DFT results

Within r²SCAN+rVV10, the etch step (*O)2SiF2 + HF(g) + HF(g) → (*O)SiF3 + *OH + HF(g) (HF breaking the Si-O back bond, with a second HF as the proton's relay) on OH-terminated α-quartz SiO₂(0001) (9.7 geminal silanols/nm²) (lateral cell area of 1.44 nm²) (remark: the saddle covers only a later part of the step) is found to have a Bader charge of the reacting O atom at the transition state of -1.54 e and a Bader charge of the reacting Si atom at the transition state of 3.38 e.